TiMoN₂ (P6̄) / PET-OMat-S (machine-learned potential) / shear modulus (Hill average): 134.6 GPa / Young's modulus (Hill average): 348.7 GPa / elastic constant C11: 437.9 GPa / elastic constant C12: 222.8 GPa / elastic constant C13: 164.3 GPa / elastic constant C33: 580.7 GPa
Ba₂VNbO₆ (P4/mmm) / DFT-PBEsol / net magnetic moment: 0.15 μB per atom
Ba₂BiNbO₆ (P4/mmm) / CHGNet 0.3.0 (machine-learned potential) / elastic constant C44: 17.68 GPa / Poisson's ratio (Hill average): 0.358 / longitudinal speed of sound in a polycrystal: 4.914 km/s / transverse speed of sound in a polycrystal: 2.309 km/s / elastic Debye temperature: 304.3 K
defect chalcopyrite HgGa2Se4 (I-4) / DFT-PBEsol / lowest optical phonon at the zone centre (negative if imaginary): 49.58 cm⁻¹